{"formula": "La on Hf's site in a stack of monoclinic HfO2(010) between TiN(001) electrodes", "case": "10.6 Å from the electrode's outer plane at interface 1, in the monoclinic HfO2, at a site bonded to 7 O, 9.4×10¹³ per cm²", "xc": "r2SCAN meta-GGA", "remark": "one site in one model", "q at E_F of the electrode [e]": -1, "Bader electrons gained by the electrode from the defect": -0.42, "QTAIM atomic charge of La [e]": 2.13, "shortest bond length of the La atom, to O [Å]": 2.21}